tetragonal CeTa$_{4}$O$_{12}$ (I4/mmm, No. 139) / r2SCAN meta-GGA / number of electrons in occupied 2p states per O atom 4.8 / occupied O 2p band center relative to the valence band maximum -2.41 eV
monoclinic BaSn$_{3}$S$_{6}$ (P2$_{1}$/m, No. 11) / r²SCAN+rVV10 / number of electrons in occupied 5p states per Ba atom 6.0 / occupied Ba 5p band center relative to the valence band maximum -12.53 eV / number of electrons in occupied 5s states per Sn atom 1.4 / occupied Sn 5s band center relative to the valence band maximum -7.05 eV / number of electrons in occupied 5p states per Sn atom 1.9 / number of electrons in occupied 3p states per S atom 4.7
monoclinic CoAl$_{2}$Br$_{8}$ (C2/m, No. 12) / r²SCAN+U+rVV10 / number of electrons in occupied 3d states per Co atom 7.3 / occupied Co 3d band center relative to the valence band maximum -3.42 eV / number of electrons in occupied 3p states per Al atom 1.6 / number of electrons in occupied 4p states per Br atom 5.4 / occupied Br 4p band center relative to the valence band maximum -1.61 eV
rhombohedral HfTi$_{4}$Se$_{8}$ (R$\bar{3}$m, No. 166) / r2SCAN meta-GGA / number of electrons in occupied 5d states per Hf atom 2.9 / number of electrons in occupied 3d states per Ti atom 2.8 / occupied Ti 3d band center relative to the Fermi level -2.74 eV / number of electrons in occupied 4p states per Se atom 4.6 / occupied Se 4p band center relative to the Fermi level -3.74 eV
tetragonal HfZr$_{8}$ (I4/mmm, No. 139) / r2SCAN meta-GGA / number of electrons in occupied 5d states per Hf atom 3.0 / occupied Hf 5d band center relative to the Fermi level -1.46 eV / number of electrons in occupied 4d states per Zr atom 3.1 / occupied Zr 4d band center relative to the Fermi level -1.40 eV
monoclinic LaMg$_{3}$In$_{2}$ (C2/m, No. 12) / r2SCAN meta-GGA / number of electrons in occupied 5p states per In atom 3.1 / occupied In 5p band center relative to the Fermi level -2.05 eV
tetragonal Y$_{3}$Ni$_{2}$Ag (P4/mmm, No. 123) / r2SCAN meta-GGA / number of electrons in occupied 4d states per Y atom 2.2 / occupied Y 4d band center relative to the Fermi level -2.03 eV / number of electrons in occupied 3d states per Ni atom 8.9 / occupied Ni 3d band center relative to the Fermi level -1.83 eV / number of electrons in occupied 4d states per Ag atom 9.7 / occupied Ag 4d band center relative to the Fermi level -5.30 eV
monoclinic KNaZrSe$_{3}$ (C2/c, No. 15) / r²SCAN+rVV10 / number of electrons in occupied 3p states per K atom 6.0 / occupied K 3p band center relative to the valence band maximum -13.44 eV / number of electrons in occupied 4d states per Zr atom 2.7 / number of electrons in occupied 4p states per Se atom 4.9 / occupied Se 4p band center relative to the valence band maximum -1.80 eV
trigonal Fr$_{2}$TiF$_{6}$ (P$\bar{3}$m1, No. 164) / r²SCAN+U / number of electrons in occupied 3d states per Ti atom 1.7 / occupied Ti 3d band center relative to the valence band maximum -2.22 eV / number of electrons in occupied 2p states per F atom 5.6 / occupied F 2p band center relative to the valence band maximum -1.07 eV
tetragonal Y$_{2}$Pd$_{4}$InGe$_{3}$ (P$\bar{4}$m2, No. 115) / r2SCAN meta-GGA / number of electrons in occupied 5p states per In atom 2.1 / occupied In 5p band center relative to the Fermi level -3.50 eV / number of electrons in occupied 4s states per Ge atom 1.4 / occupied Ge 4s band center relative to the Fermi level -9.11 eV / number of electrons in occupied 4p states per Ge atom 2.9 / occupied Ge 4p band center relative to the Fermi level -3.35 eV
monoclinic BiCdO$_{2}$Cl (P2$_{1}$/m, No. 11) / r²SCAN+rVV10 / number of electrons in occupied 2p states per O atom 5.1 / occupied O 2p band center relative to the valence band maximum -2.08 eV / number of electrons in occupied 3p states per Cl atom 5.6 / occupied Cl 3p band center relative to the valence band maximum -2.01 eV
BaLaCoNbO6 (P1) / r²SCAN+U / number of electrons in occupied 3d states per Co atom 7.2 / occupied Co 3d band center relative to the valence band maximum -2.56 eV / number of electrons in occupied 4d states per Nb atom 2.6 / occupied Nb 4d band center relative to the valence band maximum -4.14 eV / number of electrons in occupied 2p states per O atom 5.0 / occupied O 2p band center relative to the valence band maximum -2.69 eV
orthorhombic Sc$_{3}$Mn$_{2}$Ga$_{9}$ (Immm, No. 71) / r2SCAN meta-GGA / number of electrons in occupied 4p states per Ga atom 2.4 / occupied Ga 4p band center relative to the Fermi level -3.88 eV
Ni9CuAl2 (P4/mmm) / r2SCAN meta-GGA / number of electrons in occupied 3d states per Ni atom 8.9 / occupied Ni 3d band center relative to the Fermi level -2.06 eV / number of electrons in occupied 3d states per Cu atom 9.7 / occupied Cu 3d band center relative to the Fermi level -3.09 eV / number of electrons in occupied 3p states per Al atom 2.5 / occupied Al 3p band center relative to the Fermi level -4.37 eV
triclinic C$_{12}$H$_{8}$F$_{2}$OS (P$\bar{1}$, No. 2) / r²SCAN+rVV10 / number of electrons in occupied 3p states per S atom 1.7 / occupied S 3p band center relative to the valence band maximum -7.94 eV / number of electrons in occupied 2p states per F atom 5.4 / occupied F 2p band center relative to the valence band maximum -4.43 eV
monoclinic BaPt$_{2}$Bi$_{2}$ (P2$_{1}$/m, No. 11) / r²SCAN+rVV10 / number of electrons in occupied 5p states per Ba atom 6.0 / occupied Ba 5p band center relative to the Fermi level -13.70 eV / number of electrons in occupied 5d states per Pt atom 9.2 / occupied Pt 5d band center relative to the Fermi level -3.11 eV / number of electrons in occupied 6s states per Bi atom 1.8 / occupied Bi 6s band center relative to the Fermi level -11.25 eV
In9GaBi2 (P4/mmm) / r2SCAN meta-GGA / number of electrons in occupied 5s states per In atom 1.4 / occupied In 5s band center relative to the Fermi level -4.43 eV / number of electrons in occupied 5p states per In atom 1.6 / occupied In 5p band center relative to the Fermi level -3.68 eV / number of electrons in occupied 4s states per Ga atom 1.5 / occupied Ga 4s band center relative to the Fermi level -4.99 eV
orthorhombic Na$_{11}$Zn$_{2}$O$_{8}$ (Pmm2, No. 25) / r2SCAN meta-GGA / number of electrons in occupied 3d states per Zn atom 9.9 / occupied Zn 3d band center relative to the Fermi level -4.67 eV / number of electrons in occupied 2p states per O atom 5.3 / occupied O 2p band center relative to the Fermi level -1.22 eV
C3H8CuN2O4 (P21/c) / r²SCAN+rVV10 / number of electrons in occupied 2p states per C atom 2.8 / occupied C 2p band center relative to the valence band maximum -5.49 eV / number of electrons in occupied 2p states per O atom 4.6 / occupied O 2p band center relative to the valence band maximum -4.35 eV
trigonal Hf$_{2}$Cu$_{4}$ZnAl (P$\bar{3}$m1, No. 164) / r2SCAN meta-GGA / number of electrons in occupied 5d states per Hf atom 3.4 / occupied Hf 5d band center relative to the Fermi level -2.51 eV / number of electrons in occupied 3d states per Cu atom 9.7 / occupied Cu 3d band center relative to the Fermi level -3.73 eV / number of electrons in occupied 3d states per Zn atom 9.9 / occupied Zn 3d band center relative to the Fermi level -7.40 eV
rhombohedral Gd$_{6}$BCl$_{12}$ (R$\bar{3}$, No. 148) / r²SCAN+rVV10 / number of electrons in occupied 5d states per Gd atom 1.6 / occupied Gd 5d band center relative to the valence band maximum -4.30 eV / number of electrons in occupied 4f states per Gd atom 7.1 / occupied Gd 4f band center relative to the valence band maximum -6.14 eV / number of electrons in occupied 2p states per B atom 2.7 / occupied B 2p band center relative to the valence band maximum -1.42 eV
triclinic C$_{12}$H$_{14}$N$_{4}$NiO$_{6}$ (P$\bar{1}$, No. 2) / r²SCAN+rVV10 / number of electrons in occupied 2p states per N atom 3.4 / occupied N 2p band center relative to the valence band maximum -4.80 eV / number of electrons in occupied 1s states per H atom 0.6 / occupied H 1s band center relative to the valence band maximum -6.33 eV
BaYPt10 (Pmmm) / r2SCAN meta-GGA / number of electrons in occupied 5p states per Ba atom 6.0 / occupied Ba 5p band center relative to the Fermi level -12.60 eV / number of electrons in occupied 4d states per Y atom 1.8 / occupied Y 4d band center relative to the Fermi level -3.27 eV / number of electrons in occupied 5d states per Pt atom 9.0 / occupied Pt 5d band center relative to the Fermi level -3.24 eV
orthorhombic AuBrF$_{2}$ (Pnna, No. 52) / r²SCAN+rVV10 / number of electrons in occupied 5d states per Au atom 8.9 / occupied Au 5d band center relative to the valence band maximum -3.35 eV / number of electrons in occupied 4p states per Br atom 5.0 / occupied Br 4p band center relative to the valence band maximum -2.55 eV / number of electrons in occupied 2p states per F atom 5.6 / occupied F 2p band center relative to the valence band maximum -2.47 eV